First-principles data

crystal, method, Vxs/A [angstrom]
asymmetric 33.6° grain boundary (-2 -13 5)/(-3 -3 2) (Σ33) in fcc Ag, DFT-r2SCAN, 0.36